orthorhombic Mo₂Sn₃Ge in Fmm2, constrained to the Mo₂Sn₃Pb lattice; BEEF-vdW; density of states within about 0.2 eV of the Fermi level 0.509 states/eV per atom
inverse Heusler Mn2FeAl in F-43m, on the lattice of Mn2FeGa; rev-vdW-DF2+SOC (remark: doubtful); density of states within about 0.2 eV of the Fermi level 1.190 states/eV per atom; largest spin moment on one atom 2.280 μB; largest orbital moment on one atom, in size 0.035 μB